Zr3Ti2Pt3 (P63/mcm), neutral Pt vacancy, 32-atom cell, from the pure elements | r2SCAN | energy of formation: 4.45 eV
trigonal strontium magnesium zinc germanide (SrMgZn2Ge2) (P-3m1, #164), neutral Ge(i) center, 24-atom supercell, elemental reference states | PBEsol (remark: doubtful) | energy of formation: 1.87 eV
monoclinic titanium manganese oxide (TiMnO4) (P2/c, #13), neutral Mn(Ti) center, 24-atom supercell, elemental reference states | r2SCAN+rVV10 (remark: not the ground state) | energy of formation: 3.99 eV
triclinic cadmium mercury telluride (CdHg5Te6) (P1, #1), neutral Hg(Te) center (site 6 of 6), 24-atom supercell, elemental reference states | rev-vdW-DF2 (remark: doubtful: it includes the strain energy of another functional's geometry) | energy of formation: 1.41 eV
monoclinic In2Ga2Se3Te (Pm, #6), neutral V(Se) center (site 2 of 6), 32-atom supercell, elemental reference states | LDA (remark: doubtful: it includes the strain energy of another functional's geometry) | energy of formation: 2.41 eV
tetragonal intermetallic VMnAl2 (P4/mmm, #123), neutral Mn(V) center, 32-atom supercell, elemental reference states | r2SCAN (remark: doubtful) | energy of formation: 0.16 eV
monoclinic intermetallic Cu4Zn8Sn (C2/m, #12), neutral Cu(Zn) center (10-fold site), 26-atom supercell, elemental reference states | BEEF-vdW (remark: doubtful: it includes the strain energy of another functional's geometry) | energy of formation: -0.15 eV
monoclinic intermetallic Ca3Pd7Ag2 (C2/m, #12), neutral V(Pd) center (6-fold site), 36-atom supercell, elemental reference states | r2SCAN+SOC (remark: doubtful: it includes the strain energy of another functional's geometry) | energy of formation: 1.67 eV
tetragonal intermetallic MgLa2Cu3Zn4 (P-4m2, #115), neutral Cu(Mg) center, 40-atom supercell, elemental reference states | PBEsol | energy of formation: 0.22 eV
Sc3InAl4N8 (Cm), neutral In-on-Sc antisite (site 3 of 3), 32-atom cell, from the pure elements | HSE06 (remark: doubtful: it includes the strain energy of another functional's geometry) | energy of formation: 5.11 eV
La2YScO6 (Pm), neutral O vacancy (site 6 of 6), 30-atom cell, from the pure elements | PBEsol | energy of formation: 6.22 eV
trigonal In4Ga4S3Se5 (P3m1, #156), neutral V(S) center (site 3 of 3), 48-atom supercell, elemental reference states | mBEEF (remark: doubtful: it includes the strain energy of another functional's geometry) | energy of formation: 2.90 eV
tetragonal zirconium titanium nitride (ZrTiN2) (I4_1/amd, #141), neutral V(N) center, 32-atom supercell, elemental reference states | MS-B86bl (remark: doubtful: it includes the strain energy of another functional's geometry) | energy of formation: 2.61 eV
cubic K2LaO6I (Fm-3m, #225), neutral V(O) center, 40-atom supercell, elemental reference states | LDA (remark: doubtful: it includes the strain energy of another functional's geometry) | energy of formation: 2.74 eV
monoclinic tin germanide (SnGe) (P2_1, #4), neutral V(Sn) center (site 3 of 3), 24-atom simulation cell, Sn-rich chemical potentials | HSE06 (remark: doubtful: it includes the strain energy of another functional's geometry) | energy of formation: 2.28 eV
tetragonal gold silicide (Au6Si) (P4/mmm, #123), neutral N(i) center, 28-atom simulation cell, Si-rich chemical potentials | r2SCAN (remark: doubtful) | energy of formation: 2.09 eV
orthorhombic intermetallic Fe5Ga3 (Cmmm, #65), neutral Fe(Ga) center (next to 10 Fe and 2 Ga), 32-atom simulation cell, Fe-rich chemical potentials | PBEsol | energy of formation: 0.30 eV
triclinic Cd4Sn5GeO16 (P-1, #2), neutral Sn(i) center, 26-atom supercell, elemental reference states | PBEsol | energy of formation: 0.32 eV
tetragonal intermetallic TiNiAl2 (P4/mmm, #123), neutral Ti(Al) center, 32-atom supercell, elemental reference states | MACE-MPA-0 (machine-learned potential) | energy of formation: 0.82 eV
MnFeNi14 (P4/mmm), neutral Mn-on-Ni antisite (site 2 of 5), 32-atom cell, from the pure elements | r2SCAN+rVV10 | energy of formation: -0.91 eV
trigonal intermetallic ZrRuAl (P31m, #157), neutral Zr(Al) center, 27-atom supercell, elemental reference states | r2SCAN | energy of formation: 1.05 eV
tetragonal indium aluminum antimonide (In5AlSb6) (P-4m2, #115), neutral Sb(In) center (site 2 of 3), 24-atom supercell, elemental reference states | PBEsol | energy of formation: 1.44 eV
rhombohedral Al3B2N5 (R3m, #160), neutral V(N) center (site 2 of 5), 40-atom supercell, elemental reference states | r2SCAN | energy of formation: 4.52 eV
monoclinic intermetallic Ca6Mg5Al (C2/m, #12), neutral V(Ca) center (next to 1 Al, 6 Ca and 7 Mg), 24-atom supercell, elemental reference states | optB88-vdW (remark: doubtful: it includes the strain energy of another functional's geometry) | energy of formation: 1.23 eV